Task: estimate the ωB97M-V//ωB97X-D3(BJ) result for gaseous n-Si4H10 (name: tetrasilane).
Answer: silicon 3p content of the orbital vacated by vertical electron removal 83 %, hydrogen 1s content of the orbital vacated by vertical electron removal 10 %, portion of the vertically ionised orbital falling outside the shells occupied in the free atoms 5 % and RMS radius of the orbital vacated by vertical ionization 2.2 Å

Task: estimate the ωB97M-V//ωB97X-D3(BJ) result for gaseous SiH(OMe)2 (name: hydridodimethoxosilicon).
Answer: silicon 3p content of the orbital vacated by vertical electron removal 44 %, oxygen 2p content of the orbital vacated by vertical electron removal 21 %, silicon 3s content of the orbital vacated by vertical electron removal 19 %, hydrogen 1s content of the orbital vacated by vertical electron removal 10 %, portion of the vertically ionised orbital falling outside the shells occupied in the free atoms 5 % and RMS radius of the orbital vacated by vertical ionization 1.7 Å

Task: estimate the ωB97M-V//ωB97X-D3(BJ) result for gaseous Ta(SiMe3)F4 (name: tetrafluoro(trimethylsilyl)tantalum).
Answer: silicon 3p content of the orbital vacated by vertical electron removal 30 %, tantalum 5d content of the orbital vacated by vertical electron removal 29 %, carbon 2p content of the orbital vacated by vertical electron removal 12 %, tantalum 6s content of the orbital vacated by vertical electron removal 11 %, hydrogen 1s content of the orbital vacated by vertical electron removal 7 % and fluorine 2p content of the orbital vacated by vertical electron removal 4 %

Q: What does ωB97M-V//ωB97X-D3(BJ) give for gaseous SiMe(OH)2 (name: dihydroxo(methyl)silicon)?
A: The silicon 3p content of the orbital vacated by vertical electron removal is 41 %, the silicon 3s content of the orbital vacated by vertical electron removal is 21 %, the oxygen 2p content of the orbital vacated by vertical electron removal is 18 %, the carbon 2p content of the orbital vacated by vertical electron removal is 7 %, the portion of the vertically ionised orbital falling outside the shells occupied in the free atoms is 7 % and the RMS radius of the orbital vacated by vertical ionization is 1.7 Å.

Q: What does ωB97M-V//ωB97X-D3(BJ) give for gaseous SiCl2(PMe3) (name: dichloro(trimethylphosphine)silicon)?
A: The silicon 3p content of the orbital vacated by vertical electron removal is 33 %, the silicon 3s content of the orbital vacated by vertical electron removal is 27 %, the chlorine 3p content of the orbital vacated by vertical electron removal is 23 %, the phosphorus 3p content of the orbital vacated by vertical electron removal is 8 % and the RMS radius of the orbital vacated by vertical ionization is 2.0 Å.

Task: estimate the ωB97M-V//ωB97X-D3(BJ) result for gaseous SiMe2(SMe) (name: (methanethiolato)dimethylsilicon).
Answer: silicon 3p content of the orbital vacated by vertical electron removal 51 %, sulfur 3p content of the orbital vacated by vertical electron removal 18 %, silicon 3s content of the orbital vacated by vertical electron removal 13 %, hydrogen 1s content of the orbital vacated by vertical electron removal 7 %, carbon 2p content of the orbital vacated by vertical electron removal 6 % and RMS radius of the orbital vacated by vertical ionization 1.9 Å

Task: estimate the ωB97M-V//ωB97X-D3(BJ) result for gaseous SiMeBr (name: bromo(methyl)silicon).
Answer: silicon 3p content of the orbital vacated by vertical electron removal 34 %, silicon 3s content of the orbital vacated by vertical electron removal 25 %, bromine 4p content of the orbital vacated by vertical electron removal 20 %, carbon 2p content of the orbital vacated by vertical electron removal 13 % and RMS radius of the orbital vacated by vertical ionization 1.9 Å

Q: What does ωB97M-V//ωB97X-D3(BJ) give for gaseous SiMeCl (name: chloro(methyl)silicon)?
A: The silicon 3p content of the orbital vacated by vertical electron removal is 36 %, the silicon 3s content of the orbital vacated by vertical electron removal is 26 %, the carbon 2p content of the orbital vacated by vertical electron removal is 15 %, the chlorine 3p content of the orbital vacated by vertical electron removal is 14 % and the RMS radius of the orbital vacated by vertical ionization is 1.8 Å.

Task: estimate the ωB97M-V//ωB97X-D3(BJ) result for gaseous SiMe3 (name: trimethylsilyl radical).
Answer: silicon 3p content of the orbital vacated by vertical electron removal 65 %, silicon 3s content of the orbital vacated by vertical electron removal 11 %, hydrogen 1s content of the orbital vacated by vertical electron removal 11 %, carbon 2p content of the orbital vacated by vertical electron removal 7 % and RMS radius of the orbital vacated by vertical ionization 1.7 Å

Task: estimate the ωB97M-V//ωB97X-D3(BJ) result for gaseous Si(SiCl3)Cl (name: chloro(trichlorosilyl)silicon).
Answer: silicon 3p content of the orbital vacated by vertical electron removal 47 %, chlorine 3p content of the orbital vacated by vertical electron removal 30 %, silicon 3s content of the orbital vacated by vertical electron removal 17 %, portion of the vertically ionised orbital falling outside the shells occupied in the free atoms 6 % and RMS radius of the orbital vacated by vertical ionization 2.1 Å

Q: What does ωB97M-V//ωB97X-D3(BJ) give for gaseous Si(SiH3)Cl (name: chloro(silyl)silicon)?
A: The silicon 3p content of the orbital vacated by vertical electron removal is 60 %, the silicon 3s content of the orbital vacated by vertical electron removal is 15 %, the chlorine 3p content of the orbital vacated by vertical electron removal is 13 %, the hydrogen 1s content of the orbital vacated by vertical electron removal is 6 %, the portion of the vertically ionised orbital falling outside the shells occupied in the free atoms is 5 % and the RMS radius of the orbital vacated by vertical ionization is 2.0 Å.

Q: What does ωB97M-V//ωB97X-D3(BJ) give for gaseous Si(tBu)Cl2 (name: (tert-butyl)dichlorosilicon)?
A: The silicon 3p content of the orbital vacated by vertical electron removal is 45 %, the chlorine 3p content of the orbital vacated by vertical electron removal is 20 %, the silicon 3s content of the orbital vacated by vertical electron removal is 15 %, the carbon 2p content of the orbital vacated by vertical electron removal is 12 %, the portion of the vertically ionised orbital falling outside the shells occupied in the free atoms is 4 % and the RMS radius of the orbital vacated by vertical ionization is 1.9 Å.

Task: estimate the ωB97M-V//ωB97X-D3(BJ) result for gaseous Si(nPr)Cl2 (name: dichloro(propyl)silicon).
Answer: silicon 3p content of the orbital vacated by vertical electron removal 44 %, chlorine 3p content of the orbital vacated by vertical electron removal 22 %, silicon 3s content of the orbital vacated by vertical electron removal 17 %, carbon 2p content of the orbital vacated by vertical electron removal 10 %, portion of the vertically ionised orbital falling outside the shells occupied in the free atoms 4 % and RMS radius of the orbital vacated by vertical ionization 1.9 Å

Task: estimate the ωB97M-V//ωB97X-D3(BJ) result for gaseous SiCl2(NHtBu) (name: (tert-butylamido)dichlorosilicon).
Answer: silicon 3p content of the orbital vacated by vertical electron removal 30 %, silicon 3s content of the orbital vacated by vertical electron removal 24 %, chlorine 3p content of the orbital vacated by vertical electron removal 22 %, nitrogen 2p content of the orbital vacated by vertical electron removal 14 %, portion of the vertically ionised orbital falling outside the shells occupied in the free atoms 5 % and RMS radius of the orbital vacated by vertical ionization 1.9 Å

Task: estimate the ωB97M-V//ωB97X-D3(BJ) result for gaseous Si2Me6 (name: hexamethyldisilane).
Answer: silicon 3p content of the orbital vacated by vertical electron removal 56 %, carbon 2p content of the orbital vacated by vertical electron removal 24 %, hydrogen 1s content of the orbital vacated by vertical electron removal 12 % and RMS radius of the orbital vacated by vertical ionization 2.1 Å

Task: estimate the ωB97M-V//ωB97X-D3(BJ) result for gaseous SiH(OH)2 (name: hydridodihydroxosilicon).
Answer: silicon 3p content of the orbital vacated by vertical electron removal 44 %, oxygen 2p content of the orbital vacated by vertical electron removal 20 %, silicon 3s content of the orbital vacated by vertical electron removal 20 %, hydrogen 1s content of the orbital vacated by vertical electron removal 9 %, portion of the vertically ionised orbital falling outside the shells occupied in the free atoms 6 % and RMS radius of the orbital vacated by vertical ionization 1.6 Å